a-InGaZnO4 (cooling rate 3 K/ps), O atom (neighbours Ga at 1.80 Å (which has 4 O), Zn at 1.94 Å (4 O), Zn at 1.99 Å (5 O); 3.3 Å from the defect) at an O vacancy (charge 0; the missing O was bonded to 2 In, 1 Ga and 1 Zn; nearest metals Ga at 1.5 Å, Zn at 1.8 Å, In at 2.0 Å, In at 2.5 Å and Zn at 3.3 Å), spectrum broadened by 1 eV, photon energies calibrated using the experimental ZnO peak by LAK with a full core hole on r2SCAN geometries (remark: not checked against measurements; a learned potential made the glass) => O K-edge σ_abs at peak 1 of 3 0.92 Mb, X-ray absorption cross-section σ at the 2nd of 3 O K-edge peaks 0.98 Mb, absolute height of the 3rd of 3 oxygen K-edge absorption peaks 0.39 Mb
amorphous In-Zn mixed oxide with a molar In-to-Zn ratio of 2:1, O atom (neighbours In at 2.02 Å (which has 5 O), In at 2.10 Å (6 O), In at 2.13 Å (6 O)), quenched sample no. 7, free of defects, convolved with a 1 eV broadening function, energies calibrated on the observed peak of ZnO by LAK with a full core hole on r2SCAN geometries (remark: not checked against measurements; a learned potential made the glass) => O K-edge σ_abs at peak 1 of 2 0.93 Mb, X-ray absorption cross-section σ at the 2nd of 2 O K-edge peaks 0.85 Mb
amorphous Ga-Zn oxide (Ga:Zn = 2:1), O atom (neighbours Ga at 1.84 Å (which has 4 O), Ga at 1.85 Å (5 O), Zn at 2.09 Å (4 O)), defect-free, quenched sample 4, 1 eV broadening, energy scale calibrated to ZnO's measured peak by r2SCAN with a full core hole (remark: not checked against measurements; a learned potential made the glass) => O K-edge σ_abs at peak 1 of 3 1.06 Mb, X-ray absorption cross-section σ at the 2nd of 3 O K-edge peaks 0.73 Mb, absolute height of the 3rd of 3 oxygen K-edge absorption peaks 0.47 Mb
amorphous Ga-Zn oxide (Ga:Zn = 1:5), O atom (neighbours Zn at 1.79 Å (which has 3 O), Zn at 1.91 Å (4 O), Zn at 1.91 Å (4 O); 3.02 Å from the defect) at an O vacancy (charge 0; the missing O was bonded to 1 Ga and 2 Zn; nearest metals Ga at 1.5 Å, Zn at 1.5 Å, Zn at 2.2 Å, Zn at 3.2 Å and Zn at 3.6 Å), 1 eV broadening, energy scale calibrated to ZnO's measured peak by r2SCAN with half a core hole (remark: not checked against measurements; a learned potential made the glass) => O K-edge σ_abs at peak 1 of 4 0.88 Mb, X-ray absorption cross-section σ at the 2nd of 4 O K-edge peaks 0.92 Mb, absolute height of the 3rd of 4 oxygen K-edge absorption peaks 0.56 Mb, σ_abs at the 4th of 4 O K-edge maxima 0.61 Mb
amorphous oxide with a metal composition of In:Ga:Zn = 3:2:1, O atom (neighbours Ga at 1.82 Å (which has 4 O), Ga at 1.83 Å (4 O), In at 2.11 Å (6 O)), quenched sample no. 4, free of defects, convolved with a 1 eV broadening function, energies calibrated on the observed peak of ZnO by r2SCAN with a full core hole (remark: not checked against measurements; a learned potential made the glass) => O K-edge σ_abs at peak 1 of 2 0.68 Mb, X-ray absorption cross-section σ at the 2nd of 2 O K-edge peaks 1.35 Mb
amorphous In-Ga mixed oxide with a molar In-to-Ga ratio of 2:1, O atom (neighbours Ga at 1.84 Å (which has 4 O), In at 2.18 Å (6 O), In at 2.20 Å (5 O); 2.19 Å from the defect) at an O vacancy (charge +2; the missing O was bonded to 2 In and 1 Ga; nearest metals In at 2.0 Å, In at 2.1 Å, Ga at 2.4 Å, In at 2.9 Å and Ga at 3.4 Å), spectrum broadened by 1 eV, photon energies calibrated using the experimental ZnO peak by LAK with a full core hole on r2SCAN geometries (remark: not checked against measurements; a learned potential made the glass; includes a lasting rearrangement of the glass) => O K-edge σ_abs at peak 1 of 2 1.11 Mb, X-ray absorption cross-section σ at the 2nd of 2 O K-edge peaks 0.74 Mb
amorphous oxide with a metal composition of In:Ga:Zn = 2:3:1, O atom (neighbours Zn at 1.89 Å (which has 4 O), Ga at 2.06 Å (5 O), In at 2.12 Å (6 O), In at 2.14 Å (6 O)), defect-free melt-quenched model 1, after rearrangement to a lower-energy configuration, 1 eV broadening, energies calibrated against the measured peak of ZnO by r2SCAN with half a core hole (remark: not checked against measurements; a learned potential made the glass) => O K-edge σ_abs at peak 1 of 2 1.08 Mb, X-ray absorption cross-section σ at the 2nd of 2 O K-edge peaks 0.95 Mb
amorphous oxide with a metal composition of In:Ga:Zn = 1:4:1, O atom (neighbours Ga at 1.83 Å (which has 4 O), Ga at 1.92 Å (5 O), Ga at 1.94 Å (5 O)), quenched sample no. 3, free of defects, convolved with a 1 eV broadening function, energies calibrated on the observed peak of ZnO by r2SCAN with a full core hole (remark: not checked against measurements; a learned potential made the glass) => O K-edge σ_abs at peak 1 of 4 1.31 Mb, X-ray absorption cross-section σ at the 2nd of 4 O K-edge peaks 0.76 Mb, absolute height of the 3rd of 4 oxygen K-edge absorption peaks 0.55 Mb, σ_abs at the 4th of 4 O K-edge maxima 0.53 Mb
amorphous In-Ga mixed oxide with a molar In-to-Ga ratio of 1:5, O atom (neighbours Ga at 1.82 Å (which has 4 O), Ga at 1.92 Å (5 O), Ga at 2.02 Å (5 O)), quenched sample no. 8, free of defects, convolved with a 1 eV broadening function, energies calibrated on the observed peak of ZnO by LAK with a full core hole on r2SCAN geometries (remark: not checked against measurements; a learned potential made the glass) => O K-edge σ_abs at peak 1 of 3 1.21 Mb, X-ray absorption cross-section σ at the 2nd of 3 O K-edge peaks 0.69 Mb, absolute height of the 3rd of 3 oxygen K-edge absorption peaks 0.43 Mb
amorphous In-Ga mixed oxide with a molar In-to-Ga ratio of 1:2, O atom (neighbours Ga at 1.82 Å (which has 4 O), In at 2.21 Å (7 O), In at 2.22 Å (5 O); 2.97 Å from the defect) at an O vacancy (charge 0; the missing O was bonded to 1 In and 2 Ga; nearest metals In at 1.7 Å, Ga at 1.8 Å, Ga at 2.8 Å, Ga at 3.1 Å and In at 3.3 Å), spectrum broadened by 1 eV, photon energies calibrated using the experimental ZnO peak by r2SCAN with half a core hole (remark: not checked against measurements; a learned potential made the glass; includes a lasting rearrangement of the glass) => O K-edge σ_abs at peak 1 of 6 0.99 Mb, X-ray absorption cross-section σ at the 2nd of 6 O K-edge peaks 0.89 Mb, absolute height of the 3rd of 6 oxygen K-edge absorption peaks 0.80 Mb, σ_abs at the 4th of 6 O K-edge maxima 0.94 Mb, σ_abs at the 5th of 6 O K-edge maxima 0.45 Mb, σ_abs at the 6th of 6 O K-edge maxima 0.44 Mb